Simulation summary

Crystal & System & Method & Remark & Result \\
\hline
hydrogenated amorphous silicon carbonitride (a-SiCN:H, 39 at.% H, Si$_{36}$N$_{22}$C$_{28}$H$_{54}$ cell) & one Xe atom, transition state with closest guest–host pair Xe···H at 2.81 Å, in one cell's bottleneck centred 1.57 Å from the nearest atom of the glass without the guest & r2SCAN+rVV10 & the glass is a bond-switching model & net charge on the Xe atom by Bader partitioning 0.02 e; max. glass-atom displacement 1.65 Å; glass-network distortion energy ΔE$_{dist}$ 0.47 eV \\
protolytic elimination of CH$_4$ from Zn(CH$_3$)$_2$ + HI to form Zn(CH$_3$)I in the gas phase & - & r2SCAN-D4//ωB97X-D3(BJ) & the same calculation in ωB97M-V missed its lab check on activation energies & singlet TS enthalpy relative to isolated reactants (T = 298 K) 8.9 kJ/mol \\
non-crystalline InGaZnO$_4$ carrying 6.9 OH per nm² of surface & surface O atom (bonded to 2 H and Zn; donating an H bond to Cl, donating 2 H bonds to O; 0.2 Å below the adsorbate-free surface's top heavy atom) beside reacted ClF3 (split into ClF2O (with O from the slab, on In) and F (on In)), surface concentration Γ = 0.86 nm⁻² & r2SCAN ΔSCF on r2SCAN+rVV10 geometries & its lab check passed, but had no case like this; one small patch, and a learned potential made the glass; the surface is metastable, as it has a lower form; other products may be lower & O 1s BE (vs. E$_{vac}$ of the adsorbate-free surface, one-point calibration to experiment) 538.07 eV; O 1s chemical shift referenced to the substrate's own O 1s line 3.52 eV; initial-state contribution to the substrate-referenced oxygen 1s binding-energy shift 1.92 eV; final-state relaxation term in BE(O 1s) − BE(substrate O 1s) 1.60 eV \\
F/SiO$_2$(0001) (α-quartz, F coverage 9.7 nm⁻²) & etch step (*O)2SiF2 + HF(g) + HF(g) → (*O)SiF3 + *OH + HF(g) (HF breaking the Si-O back bond, with a second HF as the proton's relay), computational cell spanning 1.44 nm² in the surface plane & r2SCAN+rVV10 & not checked against measurements; a better way to the gas may need less & desorption energy of the gas-phase product 0.36 eV \\